We ran r2SCAN+SOC on a Mg_W center in hexagonal tungsten carbide (P-6m2) (with 6.25% magnesium) and found that its density of states within about 0.4 eV of the Fermi level is 0.275 states/eV per atom.
When an Ir_Ni^{0} center (next to 8 Al, 1 Co, 1 Ir and 4 Ni) in IrCo2Ni2Al5 (P4mm) (40-atom host supercell) is calculated with DFT (PBEsol), the density of states within about 0.4 eV of the Fermi level is 0.433 states/eV per atom, the spin polarisation near the Fermi level is 8.94 %, the net spin moment of the cell is 3.492 μB and the largest spin moment on one atom is 0.513 μB.
When Rb5CuBi2 (R-3m) is calculated with PET-OMat-S+D3(BJ) (machine-learned potential), the elastic constant C44 is 2.46 GPa, the highest zone-centre vibration of the computed cell is 202.3 cm⁻¹, the Poisson's ratio (Hill average) is 0.329, the longitudinal speed of sound in a polycrystal is 2.123 km/s, the transverse speed of sound in a polycrystal is 1.072 km/s and the elastic Debye temperature is 104.0 K.
We ran PET-OMAD-S (machine-learned potential) on an Al_Mo^{0} center in TiNbMoAl5 (P4/mmm) (32-atom simulation cell, with respect to the elemental phases) and found that its defect formation energy is -1.0 eV.
When a (001)-oriented surface of Au8InSn2 (C2/m) (thickness t = 12.9 Å) is calculated with vdW-DF, the density of states within about 0.2 eV of the Fermi level is 0.290 states/eV per atom.
We ran HISS on In4Ga2AsSb5 (P3m1) and found that its theoretical gap between filled and empty levels is 0.174 eV.
When ordered Sb2Se0.5Te2.5 (Imm2) is calculated with DFT (PBEsol), the volume is 30 Å³ per atom.
When a La_Yb center in YbHg2 (P6/mmm) (1/12 substitution) is calculated with HSE06 hybrid DFT, the density of states within about 0.4 eV of the Fermi level is 0.386 states/eV per atom.
When a neutral H vacancy (site 3 of 3) in BaH4O3 (Pmc21) (32-atom cell) is calculated with DFT-LDA, the net spin moment of the cell is 1 μB and the largest spin moment on one atom is 0.495 μB.
We ran r2SCAN+SOC on Mg3Sc4Hf (P4/mmm) (remark: doubtful: it includes the strain energy of another functional's geometry) and found that its energy of formation is 0.0 eV per atom.
We ran HISS on a (100)-oriented film of TaWAu (≈8 Å thick, Au → Cu substitution at the outermost Au sites) and found that its work function is 4.0 eV.
We ran DFT (PBEsol) on the (010) surface of CaZn2Sb2 (Amm2) (12.9 Å film) and found that its mean distance to the nearest neighbour is 2.744 Å, its distance between the film's outermost nuclei is 14.83 Å and its shortest distance between two atoms is 2.546 Å.